First-principles data

Crystal & Symmetry & System & Functional & Remark & Surface energy γ [J m-2] \\
\hline
TaTcIrAl intermetallic & No. 216 & (110) surface, 8.7 Å thick film & rev-vdW-DF2 & doubtful: it includes the strain energy of another functional's geometry & 2.91 \\
TaPt & P4/mmm & (101) surface, 9.2 Å film & HSE06 & doubtful: it includes the strain energy of another functional's geometry & 2.48 \\
KTaO$_3$ (KTO) & No. 15 & (010) surface, 10.6 Å thick film & r²SCAN & - & 0.71 \\
YNbN2 & Pnma & (100) surface, 8.4 Å film & SevenNet-0 (machine-learned potential) & - & 1.84 \\
Hf1 Sb1 Te1 (100) surface & No. 71 & 7.7 Å thick film & r²SCAN+rVV10 & doubtful: it includes the strain energy of another functional's geometry & 1.29 \\
CoIn intermetallic & No. 191 & (10$\bar{1}$0) surface, 10.4 Å thick film & PBEsol & - & 1.54 \\
CaNbO$_3$ (calcium niobium oxide) & No. 161 & (11$\bar{2}$0) surface, 11.1 Å thick film & r²SCAN & - & 1.31 \\
Pb2 S3 Se1 Sn2 (110) surface & No. 99 & 5.9 Å thick film & HSE06 & - & 0.02 \\
MgB$_4$ (magnesium tetraboride) & No. 62 & (001) surface, 14.8 Å thick film & PET-MAD-S 1.6 (machine-learned potential) & - & 2.29 \\
HfGe2 & Cmcm & (110) surface, 3.7 Å film & HSE06 & doubtful: it includes the strain energy of another functional's geometry & 1.66 \\
Ti2Nb5Mo & I4/mmm & (100) surface, 9.1 Å film & HSE06 & doubtful: it includes the strain energy of another functional's geometry & 2.17 \\
Fe$_2$Al intermetallic & No. 139 & (101) surface, 13.6 Å thick film & PBEsol & - & 2.45 \\